Computed values

r2SCAN run on amorphous InGaZnO4, O atom (bonded to 3 In and 1 Zn; 3.68 Å from the defect) at interstitial H (charge -1; as H on metal; nearest metals In at 1.9 Å, In at 2.2 Å, Ga at 2.6 Å, Ga at 2.6 Å and Zn at 2.8 Å) (remark: not checked against measurements; a learned potential made the glass; usually not the lowest form at this charge; without the cell's charged background, about 0.2 eV higher per unit of positive charge; with the core hole its sign may differ) finished: initial-state O 1s core-level binding energy shift relative to the O average in the defect-free film = -0.15 eV, initial-state oxygen 1s core-electron binding energy minus that of the same atom without the defect = -0.07 eV